DFT-r2SCAN predicts that Pd$_6$In$_2$B in Fm$\bar{3}$m, cubic has a CIELAB lightness L* of 84, a colour parameter a* of 0.00, a CIE 1976 b* coordinate of 9 and a chroma C* of 9.
DFT-r2SCAN gives MnPtCu$_2$ in I$\bar{4}$m2, tetragonal a largest local spin moment inside an integration sphere of 3.94 Bohr magnetons.
DFT-r2SCAN gives Ti$_3$NbSn$_2$ in P$\bar{3}$m1, trigonal a formation energy of -0.38 eV per atom.
r²SCAN+rVV10 predicts that AgMn$_2$InSe$_4$ in I$\bar{4}$2m, tetragonal has an electron DOS mass m$_{de}$ of 0.24 m_0, a conduction-band effective DOS at 300 K of 3e+18 cm⁻³, a spacing of the two lowest conduction bands in the spin channel of the CBM of 1.00 eV, a m$_h$ of 2.9 m_0, a density-of-states mass m$_d$* for holes of 4.7 m_0 and a valence band effective density of states N$_v$ at 300 K of 2.6e+20 cm⁻³.